a collision-limit estimate on CCSD(T)//PBE0-D3(BJ) with Lindemann falloff run on the gas-phase reaction Hdmap → CH3NCH2CH(CH3)OH + CH3, Hdmap: 1-dimethylamino-2-propanol (remark: not checked against measurements) finished: log10 of the upper-bound first-order rate constant (s⁻¹) at 300 °C under 100 Pa of N₂ = -10.0